| Crystal | System | Functional | Remark | Result |
|---|---|---|---|---|
| clean W(110) | reaction Si(nBu)(OH)3 → C4H11O3Si* + H* (by C-H scission; Si(nBu)(OH)3 = butyltrihydroxysilane), 1.13 nm² cell | RPBE//r²SCAN+rVV10 | not checked against measurements | reaction energy (from the separated reactants to the adsorbed products, with the surface annealed) -0.08 eV |
| two-atom system of uncharged B and Sb in free space | lowest electronic state found, relative to the separate atoms | scalar-relativistic ωB97M-V | not checked against measurements | interaction energy (0.125 Å apart) 11575.5 eV; interaction energy (0.15 Å apart) 8438.5 eV; interaction energy (0.2 Å apart) 4964.4 eV; interaction energy (0.25 Å apart) 3117.3 eV; interaction energy (0.3 Å apart) 2050.1 eV; interaction energy (0.35 Å apart) 1412.8 eV |